## TiGe in P63/mmc, (0001) surface, 15.2 Å film
LDA results
surface energy σ: 1.56 J m-2

## SnGeN2 in Ima2, (010) surface, 7.7 Å film
PBEsol results
surface energy σ: 1.17 J m-2

## SiC in P63/mmc, (11-20) surface, 8.6 Å film
revPBE results
remark: doubtful: it includes the strain energy of another functional's geometry
surface energy σ: 2.65 J m-2
experiment: SiC (hexagonal, P63mc): mean surface energy = 3 J/m²

## hexagonal close-packed platinum, (11-20) facet, 8.3 Å film
PET-OMat-S (machine-learned potential) results
surface energy σ: 1.74 J m-2
experiment: Pt (Fm-3m): mean surface energy = 2.28 J/m² (polycrystal)

## orthorhombic VWMoSi6 in No. 42, (100) facet, 6.7 Å film
PET-MAD-S 1.6 (machine-learned potential) results
surface energy σ: 2.31 J m-2

## trigonal CaZn2As2 in No. 164, (10-11) facet, 9.7 Å film
PW91 results
remark: doubtful: it includes the strain energy of another functional's geometry
surface energy σ: 0.80 J m-2

## rhombohedral ordered Hf0.5Ti0.5C in No. 166, (11-20) facet, 8.0 Å film
MACE-MPA-0 (machine-learned potential) results
surface energy σ: 3.25 J m-2

## monoclinic Cd5HgSe3Te3 in No. 8, (010) facet, 6.7 Å film
Stillinger-Weber (force field) results
surface energy σ: 0.65 J m-2

## tetragonal Cu2ScN2I in No. 119, (100) facet, 4.0 Å film
SevenNet-l3i5 (machine-learned potential) results
surface energy σ: 0.18 J m-2

## ferroelectric LN in No. 161, (11-20) facet, 7.6 Å film
LDA results
surface energy σ: 1.47 J m-2

## rhombohedral InGaO3 in No. 148, (0001) facet, 4.8 Å film
PBE results
surface energy σ: 1.09 J m-2

## HfTa2C3 in P-3m1, (10-10) surface, 5.5 Å film
PBE results
surface energy σ: 3.86 J m-2